Calculated properties

crystal; case; functional; remark; shortest N-Ir bond length between adsorbate and surface [angstrom]
N2O on Ir(111) bearing a (2×2) quarter layer of O at fcc sites; undissociated, 0.98 molecules/nm²; rev-vdW-DF2; at best metastable, as a reacted form is lower in r2SCAN+rVV10; 2.00